{"formula": "a-SiO₂ with an OH site density of 4.1 sites/nm²", "case": "reaction [C5H13O2Si]* + Mo(PhEt)2 → [C5H13O2Si]Mo(PhEt)* + PhEt (Mo(PhEt)2 = bis(ethylbenzene)molybdenum) at a full inhibitor layer of trimethoxy(propyl)silane (bound by Si(nPr)(OMe)3 + H* → SiC5H13O2* + CH4O; 2.8 per nm²), less one molecule per cell,, lateral cell area: 1.45 nm²", "xc": "optB88-vdW//r2SCAN+rVV10", "remark": "not checked against measurements; from a constrained structure, not a true saddle; one patch of a glass that a learned potential made; the constraint may raise the top; the slab has a lower form", "ΔETS (vs. separated reactants) [eV]": 1.50, "activation energy from the adsorbed state [eV]": 2.72}
{"formula": "bare Ru(0001) slab", "case": "reaction [C6H15O3Si]* + HfCl4 → Cl* + [C6H15O3Si]HfCl3* at a full inhibitor layer of trimethoxy(propyl)silane (bound by Si(nPr)(OMe)3 → SiC6H15O3* + ½ H2; 1.9 per nm²), lateral cell area: 1.57 nm²", "xc": "rev-vdW-DF2//r2SCAN+rVV10", "remark": "not checked against measurements; from a constrained structure, not a true saddle", "ΔETS (vs. separated reactants) [eV]": -0.21, "activation energy from the adsorbed state [eV]": 0.55}